Computed values

When the reaction O-H* + Ta(NtBu)(NMe2)3 → O-Ta(NtBu)(NMe2)2* + HNMe2 (first ligand exchange) on hydroxylated α-cristobalite SiO2(101) (single silanols, 4.9 OH/nm²) (1.63 nm² cell) is calculated with HSE06-D3(BJ)//r2SCAN+rVV10 (remark: not checked against measurements), the adsorption energy before reaction (negative if bound) is -1.23 eV, the reaction energy (from the separated reactants to the separated products) is -1.55 eV, the reaction energy (from the separated reactants to the separated products, at the best site found) is -1.80 eV, the reaction energy (from the separated reactants to the adsorbed products, before desorption) is -2.41 eV and the desorption energy of the gaseous product is 0.86 eV.